{"compound": "In2O3 in the Ia-3 structure with 3.12% substitution of In by Ti (9.5×10²⁰ cm⁻³)", "system": "periodic array of neutral dopants, site beside 6 O, at the undoped r2SCAN lattice, site symmetry 2, no spin-orbit coupling", "method": "HSE06 on r2SCAN geometries", "remark": "not checked against measurements; another form is close in energy, and other methods may prefer it", "Fermi velocity relative to that of the undoped band, corrected for supercell zone folding": 0.98, "fraction of spectral weight remaining in the unfolded band at the Fermi surface (FS) [%]": 96, "projection of the band onto Ti atoms at the Fermi surface [%]": 0.9, "replaced-atom character of the undoped band at the Fermi surface [%]": 1.6}
{"compound": "reaction of Ru(acac)2* with H* to form Ru(acac)* and Hacac* on the Ru(10-15) surface", "system": "Hacac: acetylacetone (enol), acac: acetylacetonate", "method": "harmonic transition-state theory on r2SCAN+rVV10//rev-vdW-DF2", "remark": "the same calculation in rev-vdW-DF2 missed its lab check on barriers; close to its periodic image, so may depend on the cell's size", "200 °C forward rate constant per site at unit coverages, log10(k/s⁻¹)": -2.1, "300 °C forward rate constant per site at unit coverages, log10(k/s⁻¹)": 0.7, "400 °C forward rate constant per site at unit coverages, log10(k/s⁻¹)": 2.8, "log10 of the backward rate constant in site⁻¹ s⁻¹ at 300 °C and unit coverages": 2.5}
{"compound": "loss of F⁻ from gaseous POF3⁻ to give POF2", "method": "ωB97M-V//ωB97X-D3(BJ)", "remark": "not checked against measurements", "reaction energy for dissociation at 0 K [eV]": 2.86}
{"compound": "am-Ga2O3", "system": "O atom (bonded to 3 Ga; 2.55 Å from the defect) at an O vacancy holding one H (charge -1; as H on metal; the missing O was bonded to 3 Ga; nearest metals Ga at 1.8 Å, Ga at 1.9 Å, Ga at 2.4 Å, Ga at 3.3 Å and Ga at 3.6 Å)", "method": "DFT (r2SCAN)", "remark": "such values missed their lab check; a learned potential made the glass; metals trap two of the electrons, and in HSE06 such forms are almost never as stable as charge +1", "C_Q(¹⁷O) [MHz]": 4.38, "EFG asymmetry parameter η": 0.12}
{"compound": "amorphous Ga-Zn oxide (Ga:Zn = 1:1)", "system": "H atom (neighbours Ga at 1.63 Å (which has 3 O), Zn at 1.83 Å (3 O); nearest O at 2.60 and 2.64 Å) at an O vacancy holding one H (charge +1; as H on metal; the missing O was bonded to 2 Ga and 2 Zn; nearest metals Ga at 1.8 Å, Zn at 2.0 Å, Ga at 2.5 Å, Zn at 2.7 Å and Zn at 2.9 Å)", "method": "DFT (r2SCAN)", "remark": "such values missed their lab check, which had only other elements; a learned potential made the glass", "²H QCC (C_Q) [MHz]": 0.063, "EFG asymmetry parameter η": 0.32}
{"compound": "amorphous Ta2O5 film surface with an areal OH density of 4.7/nm²", "system": "HfCl4 adsorbed on a full inhibitor layer of acetic acid (bound by AcOH + OH* → C2H3O2* + H2O; 3.9 per nm²), less one molecule per cell,, 1.27 nm² cell, gas at 10 Pa", "method": "transition-state theory on rev-vdW-DF2//r2SCAN+rVV10", "remark": "not checked against measurements; one patch of a glass that a learned potential made; the slab has a lower form; with estimated vibrations", "common logarithm of the fraction of sites occupied by the intact molecule at equilibrium at 250 °C, disregarding reactions": 0.0}
{"compound": "SiC", "space_group": "P6_3mc", "system": "Cu occupying an interstitial site at a (3,1)-type single Shockley fault lying in the (0001) plane, 4H polytype, Zhdanov numbers counted towards the Si face, charge +1, relative to its lowest site in the bulk on the polar fault's lower-energy side", "method": "HSE06 on r2SCAN geometries (VASP)", "remark": "not checked against measurements; uncertain by about 0.005 eV from the potential step across the fault", "relative energy of the site coordinated by 4 C, 2.2 Å from the fault centre towards the anion-terminated face [eV]": 0.014}
{"compound": "the gas-phase silylation Si(CH3)4 + SiH4 → CH3Si(CH3)2SiH3 + CH4", "method": "transition-state theory with Eckart tunneling on ωB97M-V//ωB97X-D3(BJ)", "remark": "not checked against measurements", "log10 of the high-pressure-limit rate constant (cm³ molecule⁻¹ s⁻¹) at 100 °C": -58.4, "log10 of the high-pressure-limit rate constant (cm³ molecule⁻¹ s⁻¹) at 200 °C": -48.7, "log10 of the high-pressure-limit rate constant (cm³ molecule⁻¹ s⁻¹) at 300 °C": -42.3, "log10 of the high-pressure-limit rate constant (cm³ molecule⁻¹ s⁻¹) at 400 °C": -37.7}